palladium(II) selenide (PdSe) in P42/mmc, #131 was studied in HSE06, where its mean density of states in a window of roughly ±0.2 eV centred on EF equals 0.050 states/eV per atom.
Within vdW-DF3-opt2, Zn3Ta in Pm-3m, #221 is found to have a mean density of states in a window of roughly ±0.2 eV centred on EF of 0.317 states/eV per atom and an average electron speed at the Fermi level of 5.919 10⁵ m/s.
Ti3NiPd2Ge3 in Amm2 was studied in r²SCAN+SOC, where its mean density of states in a window of roughly ±0.2 eV centred on EF equals 0.492 states/eV per atom.
Within PBEsol, Pd2NbHf3 in P4mm, #99 is found to have a mean density of states in a window of roughly ±0.2 eV centred on EF of 0.646 states/eV per atom, a shear modulus (VRH average) of 51.86 GPa, a VRH-averaged elastic modulus E of 140.2 GPa, a c11 of 235.9 GPa, a c12 of 97.95 GPa and a c13 of 144.7 GPa.
NiPtSi4 in R-3m, #166 was studied in r2SCAN, where its mean density of states in a window of roughly ±0.2 eV centred on EF equals 0.300 states/eV per atom, its shear modulus (VRH average) equals 24.30 GPa, its VRH-averaged elastic modulus E equals 69.42 GPa, its c11 equals 204.6 GPa, its c12 equals 156.8 GPa and its c13 equals 123.8 GPa.
Within PBEsol, PtNiGeSi in Pmm2 (at 5 GPa) is found to have a mean density of states in a window of roughly ±0.2 eV centred on EF of 0.240 states/eV per atom and an average electron speed at the Fermi level of 6.349 10⁵ m/s.
Within LDA, ZrCo4Sn in F-43m is found to have a mean density of states in a window of roughly ±0.2 eV centred on EF of 1.565 states/eV per atom, a degree of spin polarisation around EF of -42.45 % and a largest local magnetic moment (spin contribution) of 1.030 μ_B.
HfNbC2 in R3m (on the lattice of TiNbC2) was studied in HSE06, where its mean density of states in a window of roughly ±0.2 eV centred on EF equals 0.355 states/eV per atom and its average electron speed at the Fermi level equals 4.249 10⁵ m/s.
Within PBEsol, Pd7V in I4/mmm, #139 (+2% uniaxial strain along [110]) is found to have a mean density of states in a window of roughly ±0.2 eV centred on EF of 1.006 states/eV per atom, an energy relative to the unstrained structure of 3.698 meV atom⁻¹ and a uniaxial stress σ (positive in tension) of 4.051 GPa.
Within LDA, Ti2Hf in P-6m2, #187 is found to have a mean density of states in a window of roughly ±0.2 eV centred on EF of 1.160 states/eV per atom and an average electron speed at the Fermi level of 2.373 10⁵ m/s.
Within optB88-vdW, Al4Au5Hf in P4/mmm, #123 is found to have a mean density of states in a window of roughly ±0.2 eV centred on EF of 0.418 states/eV per atom.
W3VCN in Imm2 (+3% biaxial strain in the (010) plane) was studied in optB86b-vdW, where its mean density of states in a window of roughly ±0.2 eV centred on EF equals 0.440 states/eV per atom.